Compound & Case & Functional & Remark & Electric displacement field at the center of the film [μC/cm²] \\
\hline
short-circuited thin-film capacitor of (001)-oriented P4mm PbTiO3 contacted by the SrO planes of two SrRuO3(001) electrodes & 17 cation layers, TiO2-terminated, cubic perovskite SrRuO3 electrodes clamped to the film's in-plane lattice, abrupt interfaces, single-domain state, Nb-terminated top interface (all outermost film cations replaced), downward polarization away from the top interface & r2SCAN+rVV10 & not checked against measurements; sensitive to the k-mesh; carriers spilled into the film in r2SCAN+rVV10, so barriers and fields reflect a pinned band edge, not the interface & 82.1 \\